Calculations on a substitutional magnesium atom in diamond cubic silicon (charge +1, spin 3/2, about Td symmetry, nucleus: Si with 3 Si at 2.33 Å and 1 Mg at 2.59 Å, 2.59 Å from the atom with the most spin, mean of 4 alike) with HSE06 hybrid DFT (remark: the isotropic part lacks core polarization) yield a smallest-magnitude principal value of the ²⁹Si hyperfine tensor of -6.50 MHz, a ²⁹Si A-tensor principal component of second-largest magnitude of -6.50 MHz and a ²⁹Si HF tensor principal value Aii (largest in magnitude) of -47.2 MHz.